Computed values

alpha-YPS (P-1), (001) surface, top layer O, then O, O and Si, from the bulk band edges / HSE06 / electron affinity χ: 1.52 eV
α-MoO3 (Pnma), Ta on Mo's site / r2SCAN+rVV10 with HSE06 band edges (remark: further charges may be stable) / PL FWHM (300 K, electron capture, initial charge 0): 0.67 eV
HfAuGa intermetallic (P-6m2), (10-11) surface, top layer Ga, then Hf / r2SCAN / WF: 4.27 eV
barium lutetium oxide Ba3Lu4O9 (R3), hydrogen interstitial, Δμ at the growth limit of lowest defect ΔHf / r2SCAN with HSE06 band edges / formation energy in the +1 charge state with the Fermi level at the valence band maximum: -1.54 eV / formation energy in the -1 charge state with the Fermi level at the valence band maximum: 4.38 eV
Zr8C5N3 (R-3m), (01-12) surface, top layer Zr4C3N, then Zr4C2N2 and, on the other side, top layer Zr4C2N2, then Zr4C3N / r2SCAN / mean E_surf: 1.64 J/m² / half the trace of the mean surface stress tensor (tensile positive): 2.7 N/m
α-gallium mononitride, substitutional aluminum on the gallium site neighboring substitutional tin on the gallium site / HSE06 / E_bind ((Al_Ga-Sn_Ga) (q = +1) formed from Al_Ga (q = 0) + Sn_Ga (q = +1), > 0 is attractive): 0.02 eV
Fe5Si2B (I4/mcm), (101) surface, top layer Fe, then Si / r2SCAN / outward displacement of the outermost Fe atoms relative to the slab centre: -0.20 Å
Cd2SnSiAs4 (I-4), arsenic-site vacancy / r2SCAN+rVV10 with HSE06 band edges / emission linewidth at 300 K for hole capture by the 0 charge state: 0.25 eV
Na3Mn2SbO6 (C2/m), (131) surface, ending in O over Na3Mn2SbO4, from the bulk band edges / HSE06 / E_vac − E_VBM: 4.58 eV
strontium beryllium nitride SrBe2N2 (I4/mcm), nitrogen-site vacancy / HSE06 (remark: further charges may be stable) / charge-state transition level (+3/+2) referenced to the VBM: 0.41 eV / charge-state transition level (+3/+2) under the CBM: 2.65 eV / charge-state transition level (+2/+1) referenced to the VBM: 0.96 eV / charge-state transition level (+2/+1) under the CBM: 2.11 eV / charge-state transition level (+1/0) referenced to the VBM: 3.02 eV / charge-state transition level (+1/0) under the CBM: 0.04 eV
Ag2Al2Te3S (C2), (11-1) surface, ending in AlTe over Te, from the bulk band edges / HSE06 / E_vac − E_VBM: 5.81 eV
Sc2Mg2Ag intermetallic (I4/mmm), (103) surface, top layer Ag, then Sc and, on the other side, top layer Sc, then Mg / r2SCAN / mean E_surf: 1.19 J/m² / half the trace of the mean surface stress tensor (tensile positive): 0.7 N/m